Computed values

Formula; Symmetry; System; experiment; Functional; Remark; Result
C8H10N2O6; P1; +2.4% uniaxial strain along [100]; -; rVV10; -; calculated smallest direct gap 2.820 eV
PdAgCuS4; Imma, No. 74; under 3 GPa; -; DFT-r2SCAN; -; "largest Ag–ligand distance in the first coordination shell 2.458 Å; (V − V_0)/V_0 -3.488 %"
CuRhI6; C2/m, No. 12; -; -; rev-vdW-DF2; -; E_form -0.46 eV/atom
W2PtCo2Si4; P3m1, No. 156; -; -; DFT-PBEsol; -; "elastic modulus C33 304.8 GPa; elastic modulus C44 68.59 GPa; isotropic Poisson ratio (VRH) 0.376; longitudinal wave velocity of the polycrystalline aggregate 5.351 km/s; aggregate shear-wave velocity V_S 2.382 km/s; Debye temperature from elastic wave velocities 328.7 K"
Li3Ba2SrAsSb2; Amm2, No. 38; -; -; PET-OMat-S (machine-learned potential); -; E_form -0.89 eV/atom
Pb3GeSe4; I4/mmm, No. 139; in the Pb3SnSe4 lattice; -; LAK; -; calculated E_gap 0.93 eV
K2GeCl6; I4/m, No. 87; -; -; DFT-PBEsol; -; atomic volume 25.5 A^3/atom
Cu2ZnVS4; I-4, No. 82; -; -; PET-OMat-S (machine-learned potential); -; "Voigt–Reuss–Hill shear modulus 23.52 GPa; VRH-averaged elastic modulus E 64.03 GPa; elastic modulus C11 96.40 GPa; elastic modulus C12 66.64 GPa; elastic modulus C13 67.57 GPa; elastic modulus C33 95.82 GPa"
VPSe; Immm; +2.25% biaxial strain in the (001) plane; -; DFT-HSE06; -; maximum site-projected spin moment 1.245 μ_B
Sn2Ge3C; Cm, No. 8; -; -; DFT-r2SCAN; -; mean density of states in a window of roughly ±0.2 eV centred on E_F 0.046 states/eV per atom
Cd3GeO4; P1, No. 1; -; -; HLE17; -; "absorption edge at α = 10 μm⁻¹ 2.766 eV; reflectance (589 nm) 17.27 %; n(589 nm) 2.412; extinction coefficient k at 589 nm 0.145; n(193 nm) 1.408; extinction coefficient k at 193 nm 0.761"
ordered Sr0.5Ca0.5MgZnGe2; C222, No. 21; under uniaxial strain of -2% in the [001] direction; -; DFT-r2SCAN; -; "largest Ca–ligand distance in the first coordination shell 3.529 Å; ⟨ε_⊥⟩ 0.627 %"
Cd2In2O5; R3m, No. 160; -; -; DFT-PBEsol; -; E_form -1.34 eV/atom
Mo2Cr3C2; C2/m, No. 12; -; -; DFT-HSE06; -; "Voigt–Reuss–Hill shear modulus 165.6 GPa; VRH-averaged elastic modulus E 428.2 GPa; isotropic Poisson ratio (VRH) 0.293; longitudinal wave velocity of the polycrystalline aggregate 8.085 km/s; aggregate shear-wave velocity V_S 4.377 km/s; Debye temperature from elastic wave velocities 670.4 K"
Ta2ReS4Se2; P3m1; -; -; rVV10; -; magnetic moment per atom 0.04 Bohr magnetons per atom
CoAu2Ni2; I4mm, No. 107; -; -; PET-OMat-S (machine-learned potential); -; "elastic modulus C44 79.89 GPa; isotropic Poisson ratio (VRH) 0.357; longitudinal wave velocity of the polycrystalline aggregate 4.112 km/s; aggregate shear-wave velocity V_S 1.939 km/s; Debye temperature from elastic wave velocities 271.7 K"
SnSc2Se2Te2; P1, No. 1; -; -; DFT-r2SCAN; -; atomic volume 28.5 A^3/atom
ordered Cu2CaSi0.5Ge0.5S4; Amm2, No. 38; -; -; DFT (LDA); doubtful: it includes the strain energy of another functional's geometry; E_form -0.96 eV/atom
CsCoC4O4; I-4; -; -; PET-OMat-S (machine-learned potential); -; atomic volume 19.7 A^3/atom
TiWPd2Si2; P21/m; -; -; DFT-r2SCAN; -; atomic volume 14.6 A^3/atom
V4MnIr5; P4/mmm, No. 123; -; -; DFT-PBEsol; -; atomic volume 13.3 A^3/atom
Cu4ZnGa3; R-3m; -; -; DFT-PBEsol; -; E_form -0.04 eV/atom
8H-carborundum; -; biaxially strained by -2.4% in the (11-20) plane, cell otherwise fixed; "unstrained SiC (cubic, F-43m): smallest direct gap 6.0 eV (300 K); unstrained SiC (α, hexagonal, P63mc): hole mass 1 m_e"; DFT-HSE06; -; "calculated smallest direct gap 3.844 eV; orientationally averaged effective hole mass (harmonic average) 0.561 mₑ; elastic strain energy 23.66 meV atom⁻¹; half-trace of the in-plane stress tensor (compression negative) -15.99 GPa"
Ta2NbGa2; P4/mbm; -; -; DFT-HSE06; -; E_form -0.40 eV/atom
Sr2Ir2Al7Cd; P2/m, No. 10; -; -; PET-MAD-S 1.6 (machine-learned potential); -; "Voigt–Reuss–Hill shear modulus 44.21 GPa; VRH-averaged elastic modulus E 108.9 GPa; isotropic Poisson ratio (VRH) 0.231; longitudinal wave velocity of the polycrystalline aggregate 4.676 km/s; aggregate shear-wave velocity V_S 2.766 km/s; Debye temperature from elastic wave velocities 332.7 K"
NaIrS2; P-3m1; -; -; DFT-PBEsol; without LO-TO splitting; top zone-centre optical mode 344 1/cm
NbPt3; I4/mmm; -; -; AM05; -; "mean density of states in a window of roughly ±0.2 eV centred on E_F 0.530 states/eV per atom; Fermi velocity averaged over the Fermi surface 4.555 10⁵ m/s"
C2H12B2N2; P2_1/c, No. 14; -; -; MVS; -; orientationally averaged effective hole mass (harmonic average) 1.912 mₑ
CClSb; I4mm, No. 107; -; -; DD-RSH-CAM; -; calculated E_gap 4.58 eV
MnAu3Ga; P2_1/m, No. 11; -; -; DFT-r2SCAN; -; atomic volume 16.7 A^3/atom
TiTa2W8; C2/m; -; -; EAM (force field); -; B_0 254 GPa
RuCoIr6; P4/mmm; -; -; PET-OMat-S (machine-learned potential); -; "elastic modulus C44 237.5 GPa; maximum zone-centre vibrational frequency of the computational cell 223.4 1/cm; isotropic Poisson ratio (VRH) 0.226; longitudinal wave velocity of the polycrystalline aggregate 5.368 km/s; aggregate shear-wave velocity V_S 3.193 km/s; Debye temperature from elastic wave velocities 436.8 K"